At the harmonic transition-state theory on RPBE//rev-vdW-DF2 level, dissociation of adsorbed O2 into 2 adsorbed O on Ir(211) precovered with 1.6 hexafluoroacetylacetonate per nm² (1.82 nm² cell, hfac: hexafluoroacetylacetonate) (remark: any barrier to entering the layer is left out) shows a base-10 logarithm of the reaction probability per incident gas molecule at 300 °C, if not blocked by the layer of 0.0. According to RPBE//rev-vdW-DF2, the elementary step Al(CH3CH(CH2)CH3)3(ads) → Al(CH3CH(CH2)CH3)2(ads) + CH3CH(CH2)CH3(ads) on O-precovered RuAl(100) (Al termination, 13.6 O nm⁻²) (simulation cell of 1.61 nm² in the surface plane) (remark: the layer has a lower arrangement that the search missed; the saddle has no imaginary mode on a rigid slab; the surface itself rearranges; the layer rearranges into a lower form than its reference; the search may have missed a lower arrangement of the layer; may include a further rebuilding of the surface; the clean surface was searched harder than the layer; it binds differently on the clean surface) has a transition-state destabilization relative to the clean surface, both energies referenced to the gas (positive = less stable) of -0.71 eV. At the PBEsol level, polar Pca2₁ HfO2 with cation-site fractions of 9.38% La and 9.38% V (σ = 0, Hf26La3V3O64 SQS (one configuration), monodomain, direction 1 = longest axis, direction 3 = +P defined from the fluorite structure) (remark: not checked against measurements; the polar phase is strongly distorted) shows a piezoelectric tensor element e33 of -2.23 C m⁻², a piezoelectric tensor element e31 of -4.45 C m⁻², a piezoelectric tensor element e32 of -2.58 C m⁻², a piezoelectric tensor element e15 of -0.52 C m⁻² and a piezoelectric tensor element e24 of 0.76 C m⁻². According to r²SCAN+rVV10, the band of the O-H stretch of hydrogen-bonded OH bonded to Si (one mode per cell) at the reacting site before the step O-MoOCl3* + H → O-MoOCl2* + HCl (earlier: MoOCl4 binds at O-H and loses Cl as HCl) on OH-terminated α-cristobalite SiO2(101) with 4.9 single Si-OH groups per nm² (lateral cell size 1.6 nm²) (remark: such values missed their lab check in r2SCAN+rVV10) has a ν̃_harm of 3671 1/cm and a harmonic wavenumber ν̃ of the deuterated analogue (D instead of H) of 2674 1/cm. According to HSE06, a P–F defect pair (P(Si)–F(O)) in zircon (ZrSiO4) (most stable geometry for each charge state) (remark: the pair may not be bound; not checked against measurements) has a (+2/0) transition level above the valence band of 3.89 eV, a pressure coefficient of ε(+2/0) − E_V of 2 meV/GPa and a pressure coefficient of the energy separation from the (+2/0) level up to the CBM of 25 meV/GPa. According to r²SCAN on r²SCAN+rVV10 geometries, a Cl atom (bonded to Mo, and to Al of the surface; one of 4 alike) of intact adsorbed MoCl5 on adsorbate-free Al(111) (surface coverage 0.91 nm⁻²) (remark: may be in another magnetic state) has a Bader atomic charge q(Cl) in the electronic ground state of -0.75 e, a net Bader charge of the core-ionized chlorine atom, core-hole charge included of -0.10 e and a change in adsorbate Bader electron population from the ground state to the core-hole state (overestimates electron transfer) of 0.48. At the r²SCAN with half a core hole level, an O atom (neighbours Zn at 1.96 Å (which has 4 O), Zn at 1.98 Å (4 O), Zn at 2.02 Å (4 O), Zn at 2.09 Å (5 O)) in amorphous GaZnO_x (Ga/Zn = 1/1) (undefected host, quenched structure no. 2, broadening width 1 eV, energies corrected to reproduce the experimental peak in ZnO) (remark: not checked against measurements; a learned potential made the glass) shows an O K-edge absorption cross section at the 1st of 2 peaks of 0.88 Mb and a peak absorption cross section at the oxygen K edge (2nd peak out of 2) of 1.54 Mb. According to r²SCAN+rVV10, the band of the Ge-H stretch of GeH bonded to three Ge (one mode per cell) beside the reacting site before the step SiH2Cl2(g) → SiHCl2* + H* (at two bonded surface atoms (bare Ge and bare Ge)) on H-terminated Ge(110) (apart from the reaction site) (lateral cell size 1.4 nm²) (remark: not checked against measurements) has an IR intensity per cell from the dynamic dipole normal to the surface of 17 km/mol.